Ge₂La₅Te [Fmmm]
functional: DFT-LDA
near-Fermi-level density of states (DOS, window half-width ≈ 0.4 eV): 1.110 states/eV per atom

Fe₃NiPt₂(110) surface [P4/mmm], 5.6 Å thin film
functional: HSE06 hybrid DFT
near-Fermi-level density of states (DOS, window half-width ≈ 0.2 eV): 0.373 states/eV per atom
spin polarisation near the Fermi level: -52.12 %
maximum local spin moment: 3.536 Bohr magnetons

ordered Ta₂Mo₀.₅W₀.₅Co₅ [Fmmm]
functional: r2SCAN meta-GGA
enthalpy of formation: 0.02 eV per atom

AlCTa₂ MAX phase [P6₃/mmc], Si on the C site (SiC), 1-in-8 replacement
functional: r2SCAN+rVV10
near-Fermi-level density of states (DOS, window half-width ≈ 0.4 eV): 0.317 states/eV per atom

La₃Sb₂Sn(100) surface [Immm], 9.0 Å thin film
functional: r2SCAN meta-GGA
ionization energy: 3.65 eV

GaNiPt₄(010) surface [Cmmm], 11.1 Å thin film
functional: GGA-PBEsol
surface energy: 1.94 J m⁻²

Ca3Ga4Al2 [C2/m], (010) surface, 4.4 Å film
functional: r2SCAN+SOC
remark: doubtful: it includes the strain energy of another functional's geometry
surface energy: 0.96 J m⁻²

Pb₃SSe₃Sn [P1], neutral missing Pb atom (VPb) (site 3 of 3), relative to the pure elements, supercell of 32 atoms
functional: MACE-MPA-0 (machine-learned potential)
E_form: 1.08 eV

Bi₂OSc₄ [I4/mmm]
functional: DFT-LDA
remark: doubtful: it includes the strain energy of another functional's geometry
enthalpy of formation: -1.47 eV per atom

ordered Cd₀.₄Zn₀.₆S₀.₂Se₀.₈ [C2], neutral missing Se atom (VSe) (next to 1 Cd and 3 Zn), relative to the pure elements, supercell of 40 atoms
functional: DFT-LDA
remark: doubtful: it includes the strain energy of another functional's geometry
E_form: 4.00 eV

Ga₅HfMg₂ [C2/m], Sn on the Ga site (SnGa) (next to 8 Ga and 4 Hf), 1-in-20 replacement
functional: BEEF-vdW
remark: doubtful: it includes the strain energy of another functional's geometry
substitutional energy: 0.67 eV

L12 Fe3Ga [Pm-3m], (311) surface, 5.4 Å film
functional: HSE06 hybrid DFT
remark: doubtful: it includes the strain energy of another functional's geometry
surface energy: 1.90 J m⁻²